Calculated properties

C4H6MnO6 (space group P212121) was studied in r²SCAN+U+rVV10 shifted to the HSE06 gap, where its index of refraction for a-polarized light (589 nm) equals 1.62, its refractive index along the b axis at 589 nm equals 1.63 and its n (E ∥ c, λ = 589 nm) equals 1.61.
Within r²SCAN+rVV10 shifted to the HSE06 gap, AcGaSe3 (space group C2/m) is found to have a refractive index n for 589 nm light polarised at 29° to the c axis of 2.72, a refractive index along the b axis at 589 nm of 2.83 and a n (λ = 589 nm, E at 30° to a) of 2.88.
SrMn2AsP (space group I4mm) was studied in r²SCAN shifted to the HSE06 gap, where its refractive index at 589 nm (E ⊥ c) equals 3.65 and its n (E ∥ c, λ = 589 nm) equals 3.85.
Within r²SCAN+rVV10 shifted to the HSE06 gap, UCl3·7H2O (space group P-1) is found to have a refractive index n for 589 nm light polarised at 3° to the c axis of 1.62, a n (λ = 589 nm, E at 37° to a) of 1.65 and a refractive index at 589 nm in a direction 35° from the b axis of 1.67.